Simulation summary

Within optB88-vdW//rev-vdW-DF2, the surface reaction CH<sub>3</sub>CH<sub>2</sub>NHCH<sub>3</sub>_ads → CH<sub>3</sub>CHNHCH<sub>3</sub>_ads + H_ads on single-crystal Ru(0001) (remark: not checked against measurements) is found to have a reaction energy for separately adsorbed reactants and products of -0.20 eV. The reaction [C4H7O]* + Mo(PhEt)2 → [C4H7O]Mo(PhEt)* + PhEt (Mo(PhEt)2 = bis(ethylbenzene)molybdenum) at a full inhibitor layer of butanal (bound by butanal → C4H7O* + ½ H2; 5.9 per nm²), less one molecule per cell, on bare Mo(110) (1.54 nm² cell) was studied in r2SCAN+rVV10 (remark: not checked against measurements), where its E(separated products) − E(separated reactants) equals 2.41 eV.